- monoclinic ScBiS₂ [C2/c, #15], under uniaxial strain of -0.8% in the [010] direction: hybrid DFT (HSE06) mean density of states in a window of roughly ±0.2 eV centred on E_F 0.120 states/eV per atom, energy relative to the unstrained structure 0.443 meV/atom, uniaxial stress (+ tensile, − compressive) -0.684 GPa
- tetragonal HfZrCN [P4/mmm, #123]: DFT (r2SCAN) mean density of states in a window of roughly ±0.2 eV centred on E_F 0.222 states/eV per atom, mean Fermi speed 9.081 10⁵ m/s, Voigt–Reuss–Hill shear modulus 197.8 GPa, isotropic Young's modulus in the Voigt–Reuss–Hill (VRH) scheme 473.6 GPa, C11 514.1 GPa, C12 149.3 GPa
- rhombohedral HgO [R3m, #160]: DFT (PBEsol) mean density of states in a window of roughly ±0.2 eV centred on E_F 0.089 states/eV per atom
- tetragonal HfTiSi [P4/nmm, #129]: SCAN mean density of states in a window of roughly ±0.2 eV centred on E_F 0.781 states/eV per atom
- La2PdSi3 [Pmm2], +3% biaxial strain in the (001) plane: hybrid DFT (HSE06) mean density of states in a window of roughly ±0.2 eV centred on E_F 0.275 states/eV per atom, energy relative to the unstrained structure 19.40 meV/atom, average in-plane stress (tensile positive) 4.654 GPa
- tetragonal ordered CuS₀.₅Te₀.₅ [P4̄m2, #115], (100) in-plane biaxial strain of +2.4%, no out-of-plane cell relaxation: r2SCAN-L mean density of states in a window of roughly ±0.2 eV centred on E_F 0.720 states/eV per atom, mean Fermi speed 4.125 10⁵ m/s, energy relative to the unstrained structure 12.11 meV/atom, average in-plane stress (tensile positive) 3.365 GPa
- PbHgS2 [Amm2]: rev-vdW-DF2 mean density of states in a window of roughly ±0.2 eV centred on E_F 0.412 states/eV per atom, mean Fermi speed 3.652 10⁵ m/s
- cubic HfAuLi₂ [F4̄3m, #216], cell parameters taken from HfAuZn₂: SCAN mean density of states in a window of roughly ±0.2 eV centred on E_F 1.199 states/eV per atom, mean Fermi speed 1.457 10⁵ m/s
- rhombohedral Nb₃V₃AlSn [R3, #146]: optB86b-vdW mean density of states in a window of roughly ±0.2 eV centred on E_F 1.464 states/eV per atom
- Co2Al2Si [P-3m1], +2% uniaxial strain along [0001]: r2SCAN+rVV10 mean density of states in a window of roughly ±0.2 eV centred on E_F 0.586 states/eV per atom, energy relative to the unstrained structure 4.230 meV/atom, uniaxial stress (+ tensile, − compressive) 5.319 GPa
- orthorhombic TaAu [Cmcm, #63], cell parameters taken from TaPt: DFT-LDA mean density of states in a window of roughly ±0.2 eV centred on E_F 0.809 states/eV per atom, mean Fermi speed 3.954 10⁵ m/s
- tetragonal Mo₄Ru₃Al [P4/mmm, #123]: DFT-LDA mean density of states in a window of roughly ±0.2 eV centred on E_F 0.876 states/eV per atom
- Cd2B [P-3m1]: SCAN+rVV10 mean density of states in a window of roughly ±0.2 eV centred on E_F 0.282 states/eV per atom
- CdHg2Mn2O5 [R3m], on the lattice of CdHg2Zn2O5: r2SCAN+rVV10 mean density of states in a window of roughly ±0.2 eV centred on E_F 0.183 states/eV per atom, electron spin polarization in an energy window around E_F 57.07 %, max. atomic spin moment m_s 3.957 μB
- trigonal AgCu₄Al₃ [P3m1, #156]: DFT (r2SCAN) mean density of states in a window of roughly ±0.2 eV centred on E_F 0.287 states/eV per atom
- cubic Pd₇In [Fm3̄m, #225]: vdW-DF-C09 (remark: doubtful) mean density of states in a window of roughly ±0.2 eV centred on E_F 1.383 states/eV per atom